{"compound": "magnesium sulfate", "space_group": "Cmcm", "method": "r²SCAN", "calculated energy band gap [eV]": 6.62}
{"compound": "TaNb3 (110) surface", "space_group": "Fm-3m", "method": "r²SCAN", "Ead of F using r²SCAN [eV]": -2.216}
{"compound": "KCuO", "space_group": "I4/mmm", "method": "r²SCAN", "ΔHf [eV/atom]": -1.10}
{"compound": "CaAu2Si", "space_group": "Pnma", "method": "r²SCAN", "cell volume per atom [Å3/atom]": 19.5}
{"compound": "BaPbSi2O6", "space_group": "P21", "method": "HSE06", "calculated minimum direct energy gap [eV]": 4.88}
{"compound": "GdSiBr (0001) surface", "space_group": "P-3m1", "method": "r2SCAN+rVV10", "work function Φ [eV]": 4.39}
{"compound": "Eu2PdGe", "space_group": "Amm2", "method": "r2SCAN+rVV10", "rigidity modulus [GPa]": 19, "Young's modulus (Y) [GPa]": 51}
{"compound": "TiMoN2", "space_group": "P-6m2", "system": "(10-12) surface", "method": "r²SCAN", "surface energy γ [J/m²]": 2.61}